Calculated properties

the surface reaction SiH3OC(CH3)(CHC(CH3)(O))_ads → acac_ads + SiH3_ads on Rh(100) (acac: acetylacetonate) was studied in RPBE//rev-vdW-DF2 (remark: it probably has a faster way to split; only an estimate, as no saddle converged; a reactant or product has no intact minimum), where its Ea,app (from the gas-phase reactant) equals 0.29 eV. Mo(acac)3(ads) → Mo(acac)2(ads) + acac(ads) on CO-precovered Mo(110) (8.0 CO/nm²) (1.75 nm² cell, acac: acetylacetonate) was studied in optB88-vdW//rev-vdW-DF2 (remark: the same calculation in rev-vdW-DF2 missed its lab check on clean surfaces' barriers; a lower path may have been missed; any barrier to entering the layer is left out), where its Ea,app (from the gas-phase reactant) equals -2.84 eV. the reaction RuCp2* → Ru(Cp)* + (Cp)* on Ru(0001) precovered with 5.0 O per nm² (1.59 nm² cell) was studied in r²SCAN+rVV10//rev-vdW-DF2 (remark: the same calculation in rev-vdW-DF2 missed its lab check on clean surfaces' barriers; DFT didn't follow the whole path), where its Ea,app (from the gas-phase reactant) equals 0.15 eV.